Calculated properties

crystal  space group  system  functional  result  observed
La4Ir3Ga  Pmm2, no. 25  at 3 GPa  SCAN+rVV10  electronic DOS in a window of about ±0.2 eV centered on the Fermi energy 0.568 states/eV per atom  -
RuNi6Cu  P4/mmm  -  hybrid DFT (HSE06)  electronic DOS in a window of about ±0.2 eV centered on the Fermi energy 0.359 states/eV per atom; electron spin polarization in an energy window around EF -32.37 %; largest on-site spin moment 2.057 μ_B  -
Ba2PdHg3Ga4  P-4m2, no. 115  -  HSE12s  electronic DOS in a window of about ±0.2 eV centered on the Fermi energy 0.364 states/eV per atom  -
antiperovskite Sc3InN  Pm-3m, no. 221  +1.2% isotropic strain within the (111) plane  r2SCAN-L  electronic DOS in a window of about ±0.2 eV centered on the Fermi energy 0.519 states/eV per atom; elastic strain energy 3.481 meV per atom; average of the two in-plane principal stresses (tension taken as positive) 2.963 GPa  -
Ca2MgZnN  P4/mmm, no. 123  -  optB86b-vdW  electronic DOS in a window of about ±0.2 eV centered on the Fermi energy 0.587 states/eV per atom  -
CuAl2-type iron digermanide  -  [110], [001] shear strain component = +4.5%  DFT (LDA)  electronic DOS in a window of about ±0.2 eV centered on the Fermi energy 0.598 states/eV per atom; electron spin polarization in an energy window around EF -35.35 %; largest on-site spin moment 1.039 μ_B  unstrained FeGe2 (I4/mcm): ordered moment = 1 μB (for Fe, 4.2 K, approximate)
Ga3NBi2  P4/mmm, no. 123  -  hybrid DFT (HSE06)  electronic DOS in a window of about ±0.2 eV centered on the Fermi energy 0.389 states/eV per atom  -
tungsten diselenide (WSe2)  R-3m, no. 166  -  GFN1-xTB (tight binding)  electronic DOS in a window of about ±0.2 eV centered on the Fermi energy 0.249 states/eV per atom  -
FeCoSi  P63/mmc, no. 194  -  DFT (r2SCAN)  electronic DOS in a window of about ±0.2 eV centered on the Fermi energy 0.643 states/eV per atom; electron spin polarization in an energy window around EF -45.58 %; largest on-site spin moment 2.715 μ_B  -
Ta4AlSn  I422, no. 97  -  hybrid DFT (HSE06)  electronic DOS in a window of about ±0.2 eV centered on the Fermi energy 0.488 states/eV per atom; isotropic shear modulus μ (Hill approximation) 85.38 GPa; E_Hill 222.7 GPa; C11 263.9 GPa; C12 189.8 GPa; C13 123.2 GPa  -
inverse Heusler Ti2FeGa  -  uniaxially strained by +1.2% along [111]  SCAN  electronic DOS in a window of about ±0.2 eV centered on the Fermi energy 1.618 states/eV per atom; average band velocity magnitude at EF 1.525 10⁵ m/s  -
RuB  P-6m2  -1.6% uniaxial strain along [11-20]  TPSS  electronic DOS in a window of about ±0.2 eV centered on the Fermi energy 0.270 states/eV per atom; average band velocity magnitude at EF 6.719 10⁵ m/s  -